| crystal | space group | system | theory | remark | result |
|---|---|---|---|---|---|
| zinc blende gallium(III) phosphide | F-43m | La_Ga, uncharged defects, concentration 1×10^20 cm^-3 | r²SCAN + T-matrix and Boltzmann transport | this method missed its lab check; rough, as an atom is too loosely held to be harmonic | lattice thermal conductivity at 300 K (free paths limited by boundaries to 20 nm) 5.96 W/(m K); lattice thermal conductivity at 300 K (free paths limited by boundaries to 100 nm) 11.9 W/(m K); lattice thermal conductivity at 300 K (free paths limited by boundaries to 1000 nm) 18.4 W/(m K) |
| 3C-SiC | F-43m | vacancy on Si's site, charge +2, no free-carrier scattering | r²SCAN + T-matrix and Boltzmann transport | this method missed its lab check on dopants that give free carriers; the defect's scattering is probably a little low; may not be converged in the phonon mesh; the change in the bonds probably reaches beyond the atoms calculated; rough, as its electronic state depends on the k-points; a lower structure may have been missed; this charge state may not be the stable one | lattice thermal conductivity at 300 K (1e17 defects/cm³) 503 W/(m K); lattice thermal conductivity at 300 K (1e18 defects/cm³) 488 W/(m K); lattice thermal conductivity at 300 K (1e19 defects/cm³) 387 W/(m K); lattice thermal conductivity at 300 K (1e20 defects/cm³) 188 W/(m K) |
| carbon (C) | Fd-3m | Na_C, charge q = 0, 2S = 3 | r²SCAN + T-matrix and Boltzmann transport | this method missed its lab check; leaves out scattering by the defect's spin or reorientation; rough, as it's largely extrapolated to long waves; rough, as a distortion around the defect is nearly unstable | lattice thermal conductivity at 300 K (1e21 defects/cm³) 103 W/(m K) |
| corundum (aluminium oxide) | - | Naᵢ, defect charge +1, concentration 1e20 cm⁻³, carrier-phonon scattering not included | r²SCAN + T-matrix and Boltzmann transport | this method missed its lab check on dopants that give free carriers; the defect's scattering is probably a little low | lattice thermal conductivity at 300 K (perpendicular to c) 33.8 W/(m K); lattice thermal conductivity at 300 K (along c) 35.0 W/(m K) |